HISS gives interstitial H near the interface of Si3N4 on the polar faces of GaN (0.0 Å into the amorphous Si3N4 from interface 2, the N face, (000-1), of GaN against Si3N4, bonded to 1 N at charge +1, bonded to 1 N at charge -1) (remark: one site in one model; the defect moves or rebonds away from this site; the H stays a proton, with its electrons on the stack's own atoms; the same calculation in HSE06 missed its lab check) a transition level above valence band of GaN (+1/-1) of 2.35 eV.
HISS gives interstitial H near the interface of Al2O3 on GaN(0001) (5.1 Å into the GaN from interface 2, the N face, (000-1), of GaN against Al2O3, bonded to 1 N at charge +1, bonded to 3 Ga at charge -1) (remark: one site in one model; one charge is only metastable; the same calculation in HSE06 missed its lab check) a transition level above valence band of GaN (+1/0) of 4.62 eV.
TASK gives V_N near the SiO<sub>2</sub>/GaN(1-100) interface (6.2 Å deep in GaN, measured from interface 2, 4-fold coordinated by Ga) (remark: one site in one model; one charge is only metastable; the same calculation in HSE06 missed its lab check) a transition level above valence band of GaN (+3/+1) of -0.07 eV and a transition level above valence band of GaN (+2/+1) of -0.14 eV.
HISS predicts that an N vacancy with added H near the interface of pseudomorphic Al0.25Ga0.75N on GaN(0001) (at a depth of 1.6 Å in GaN, measured from interface 1 between its Ga face (0001) and Al<sub>0.25</sub>Ga<sub>0.75</sub>N) (remark: one site in one model; the passivant doesn't stay bonded at the defect; the same calculation in HSE06 missed its lab check) has a transition level above valence band of GaN (+2/0) of 2.76 eV.